Formula, Space group, System, Method, Result
Mg₂GeZn₂O₅, #160, same cell size and shape as Mg₂CdZn₂O₅, DFT-PBE, orientationally averaged effective hole mass (harmonic average) 3.841 m_0
Al₂PAs, #156, +1% strain applied along the [0001] axis, r2SCAN+D3(BJ), orientationally averaged effective hole mass (harmonic average) 0.389 m_0
CaSrTi2O6, Amm2, "-3% biaxial strain in the (001) plane, other dimensions held", r2SCAN+D3(BJ)-ATM, orientationally averaged effective hole mass (harmonic average) 1.164 m_0; strain energy 31.88 meV/atom; direction-averaged in-plane stress σ_ip (positive for tension) -15.71 GPa
KRbY₂Cd₂As₄, #8, (001)-plane biaxial strain: +3%, DFT-PBE, orientationally averaged effective hole mass (harmonic average) 0.349 m_0
GaAlN₂, #6, "(010)-plane biaxial strain: +2.4%, cell clamped out of plane", DFT-PBEsol, orientationally averaged effective hole mass (harmonic average) 0.598 m_0; strain energy 17.30 meV/atom; direction-averaged in-plane stress σ_ip (positive for tension) 10.27 GPa
PtTe₂, -, "2D slab, +1.5% uniaxial strain along the shortest lattice vector", DFT-PBE, "orientationally averaged effective hole mass (harmonic average) 0.505 m_0; strain energy 1.757 meV/atom; σ_2D (uniaxial, tensile positive) 0.876 N/m"
CdBr2, -, "sheet, on the lattice of CdCl2", DFT (LDA), orientationally averaged effective hole mass (harmonic average) 0.615 m_0
SbSI, Pnma, +2.25% uniaxial strain along [001], PBE+D3(BJ), orientationally averaged effective hole mass (harmonic average) 0.565 m_0; strain energy 1.003 meV/atom; applied uniaxial stress (σ > 0 for tension) 0.503 GPa